* orthorhombic Na<sub>2</sub>CuAs (Cmcm), under uniaxial strain of +1% in the [001] direction: HSE06 longest distance from As to its first shell of neighbours 2.338 Å, mean transverse strain -0.258 %
* orthorhombic Ga<sub>2</sub>Al<sub>3</sub>As<sub>3</sub>Sb<sub>2</sub> (Imm2): HSE06 longest distance from As to its first shell of neighbours 2.498 Å
* ZnAs (Pbca), -1.6% uniaxial strain along [010]: r²SCAN longest distance from As to its first shell of neighbours 2.665 Å, mean transverse strain 0.415 %
* Rb3BAs2 (C2/c), at 3 GPa: HSE06 longest distance from As to its first shell of neighbours 1.852 Å, change in volume -13.01 %
* monoclinic MoAs<sub>2</sub> (C2/m), biaxial ε<sub>∥</sub> = -0.8%, (001) plane: r²SCAN longest distance from As to its first shell of neighbours 2.926 Å, strain normal to the (001) plane 0.498 %
* monoclinic As<sub>2</sub>Se<sub>3</sub> (C2/m), under uniaxial strain of -1% in the [010] direction: r2SCAN+D3(BJ) longest distance from As to its first shell of neighbours 2.849 Å, mean transverse strain 0.388 %
* triclinic AsSBr (P-1), at 2 GPa: rVV10 longest distance from As to its first shell of neighbours 3.001 Å, change in volume -6.250 %
* orthorhombic Al<sub>4</sub>P<sub>2</sub>AsSb (Amm2), biaxial ε<sub>∥</sub> = +0.75%, (001) plane: r²SCAN longest distance from As to its first shell of neighbours 2.494 Å, strain normal to the (001) plane -0.725 %